DFT results

r²SCAN+U run on ScMo2O6 (P21) finished: bulk modulus = 215 GPa